formula & symmetry & functional & hole effective mass (harmonic mean over directions) [m0] \\
\hline
ZnCd4In2S8 & I-4m2, No. 119 & PBEsol+D3 & 0.445 \\
Tl2SnPbBr6 & R3 & DFT-r2SCAN & 0.389 \\